| Crystal | Space group | System | Functional | Result |
|---|---|---|---|---|
| RuNb2B2(100) surface | P4/mnc | Nb-terminated, with Nb and 2 B beneath | r²SCAN | tensile surface stress averaged over directions 5.8 N/m |
| CuAl0.875In0.125Se2 | I-42d | random alloy | r²SCAN | mixing energy 3.4 meV/atom; interaction parameter 0.126 eV per shared site; density 4.90 g/cm³; volume above Vegard's law 0.0 % |
| half-Heusler ScNiSb | F-43m | C on Sb's site | HSE | transition level above valence band (0/-1) 0.02 eV; transition level below conduction band (0/-1) 0.37 eV |
| Ga6Ca5O14 | Cmc21 | Ga vacancy, site 8b, x/a = 0.24, y/b = 0.1, z/c = 0.27 | HSE | transition level above valence band (+3/+2) 0.36 eV; transition level below conduction band (+3/+2) 4.55 eV; transition level above valence band (+2/+1) 1.20 eV; transition level below conduction band (+2/+1) 3.71 eV; transition level above valence band (+1/0) 1.63 eV; transition level below conduction band (+1/0) 3.28 eV |
| orthorhombic yttrium fluoride(010) surface | - | F-terminated, with YF beneath, from the bulk band edges | r²SCAN | ionization potential 9.66 eV |
| Ta2PdS6 | C2/m | F on S's site, site 4i at 0.34 0 0.46, in the growth that favours it most | r²SCAN+rVV10 with HSE06 band edges | formation energy with Fermi level at valence band top (charge +1) 0.42 eV; formation energy with Fermi level at valence band top (charge 0) 0.71 eV |
| cubic indium oxide | - | complex formed by In-site Ti and an O vacancy | r²SCAN | binding energy (positive if they attract) (Ti_In(+1) + v_O(+2) → Ti_In–v_O(+3)) -0.36 eV |
| Sn2Zn3Ru2(100) surface | Pnma | terminated by ZnSn (out of RuZnSn2), with RuSn (out of RuZnSn2), Zn, RuZn, RuZn, Zn, RuZnSn2, RuZnSn2 and Zn beneath | r²SCAN | work function 4.41 eV |
| AlGaTe3 | Cc | Al-site Si | HSE | transition level above valence band (+1/-1) 1.08 eV; transition level below conduction band (+1/-1) 0.33 eV |
| cesium hexafluoroaurate (CsAuF6) | R-3 | (10-10) facet, F-terminated, with a half-occupied layer of F and F beneath | r²SCAN | tensile surface stress averaged over directions 0.1 N/m |
| Sb8Te3 | R-3m | (0001) surface, ending in Sb over Sb, Sb, Sb and Sb | r²SCAN+rVV10 | work function 4.31 eV |
| Bi5TiLa3(10-11) surface | P63/mcm | terminated by a half-occupied layer of TiBi2, with La beneath | r²SCAN+rVV10 | outer atoms move out from slab middle (Bi) -0.02 Å; outer atoms move out from slab middle (Ti) -0.45 Å |